Calculated properties

revPBE0 gives K2NaInF6 in I4/m (on the lattice of Rb2NaInF6) a lowest optical phonon at the zone centre (negative if imaginary) of -40.48 cm⁻¹.
r²SCAN+rVV10 predicts that Cd3GeI8 in No. 166 ((0001) biaxial strain, ε = -0.5%) has a lowest optical phonon at the zone centre (negative if imaginary) of 38.71 cm⁻¹.
PBEsol gives Ti2Pt2Ni2InAl in P-4m2 (-0.5% uniaxial strain along [001]) a lowest optical phonon at the zone centre (negative if imaginary) of 60.22 cm⁻¹.
r2SCAN predicts that Be6ZnS2Se5 in No. 160 has a lowest optical phonon at the zone centre (negative if imaginary) of 45.41 cm⁻¹.